Calculated properties

We ran LDA+SOC on the strontium copper tin germanide Sr2Cu2SnGe3 [Amm2, no. 38] and found that its D(E) averaged from about 0.2 eV below to about 0.2 eV above EF is 0.356 states/eV per atom.
We ran r²SCAN+rVV10 on the platinum tantalum fluoride PtTaF6 [C2/m, no. 12] and found that its D(E) averaged from about 0.2 eV below to about 0.2 eV above EF is 0.488 states/eV per atom.
When VCuCd2 intermetallic [P4/mmm, no. 123] is calculated with LDA (VWN) (remark: not the ground state), the D(E) averaged from about 0.2 eV below to about 0.2 eV above EF is 0.910 states/eV per atom, the mean magnitude of the group velocity on the Fermi surface is 2.781 10⁵ m/s, the spin polarisation near the Fermi level is -20.80 % and the maximum local spin moment is 1.502 Bohr magnetons.
When Cu2STe [I-42d, no. 122] is calculated with LDA, the D(E) averaged from about 0.2 eV below to about 0.2 eV above EF is 0.684 states/eV per atom.
When the strontium copper tin germanide SrCuSn2Ge [I4mm, no. 107] is calculated with r2SCAN, the D(E) averaged from about 0.2 eV below to about 0.2 eV above EF is 0.224 states/eV per atom.
We ran mBEEF on Ti5In intermetallic [Cmmm, no. 65] and found that its D(E) averaged from about 0.2 eV below to about 0.2 eV above EF is 1.310 states/eV per atom.
When Cr8Co [I4/mmm] is calculated with r2SCAN, the D(E) averaged from about 0.2 eV below to about 0.2 eV above EF is 0.793 states/eV per atom, the spin polarisation near the Fermi level is 17.13 % and the maximum local spin moment is 1.687 Bohr magnetons.
We ran HISS on 1T-silicon ditelluride (-1.5% uniaxial strain along [11-20]) (remark: doubtful: the k-mesh, or the interpolation on it, may be too coarse) and found that its D(E) averaged from about 0.2 eV below to about 0.2 eV above EF is 0.271 states/eV per atom and its mean magnitude of the group velocity on the Fermi surface is 5.577 10⁵ m/s.
We ran r2SCAN on FeCo3Cd4 intermetallic [P4/mmm, no. 123] and found that its D(E) averaged from about 0.2 eV below to about 0.2 eV above EF is 0.479 states/eV per atom, its spin polarisation near the Fermi level is -34.90 % and its maximum local spin moment is 2.887 Bohr magnetons.
When Co3CuAl4 [P3m1] is calculated with v2-sregTM, the D(E) averaged from about 0.2 eV below to about 0.2 eV above EF is 0.576 states/eV per atom, the spin polarisation near the Fermi level is -33.40 % and the maximum local spin moment is 1.654 Bohr magnetons.
When Pt3AgZn2 intermetallic [P4/mmm, no. 123] is calculated with r2SCAN, the D(E) averaged from about 0.2 eV below to about 0.2 eV above EF is 0.274 states/eV per atom.
When Sr2AuHg3 intermetallic [Imm2, no. 44] is calculated with MS-PBEl, the D(E) averaged from about 0.2 eV below to about 0.2 eV above EF is 0.615 states/eV per atom.
We ran rev-vdW-DF2+SOC on Ti3S3Se2Te [P3m1] and found that its D(E) averaged from about 0.2 eV below to about 0.2 eV above EF is 0.706 states/eV per atom.
We ran PBEsol on the titanium niobium tin arsenide TiNbSn2As2 [P4mm, no. 99] (+4.5% biaxial strain in the (001) plane, other dimensions held) and found that its D(E) averaged from about 0.2 eV below to about 0.2 eV above EF is 0.430 states/eV per atom, its strain energy per atom is 61.88 meV per atom and its mean biaxial stress (tension positive) is 10.04 GPa.
We ran PBEsol on TiCoNi2Al4 intermetallic [P4/mmm, no. 123] and found that its D(E) averaged from about 0.2 eV below to about 0.2 eV above EF is 0.539 states/eV per atom.
When the tungsten chromium boride W3CrB4 [Imm2, no. 44] (-1.5% uniaxial strain along [100]) is calculated with r2SCAN, the D(E) averaged from about 0.2 eV below to about 0.2 eV above EF is 0.393 states/eV per atom, the strain energy per atom is 3.524 meV per atom and the tension-positive uniaxial stress is -7.554 GPa.